r2SCAN gives VNi6Si (space group P4/mmm, no. 123) (remark: the magnetic order is undecided) a net magnetization of 0.1 μB/atom.
r2SCAN gives Ta4MnC5 (space group R-3m, no. 166) a ΔH_f of -0.5 eV per atom.
r2SCAN+U+rVV10 gives BiCuNi2O6 (space group Pnma, no. 62) a cell volume per atom of 11 Å3/atom.
r2SCAN gives V2MoC3 (space group P63/mmc, no. 194) a modulus of rigidity of 246 GPa and a Young's modulus of 593 GPa.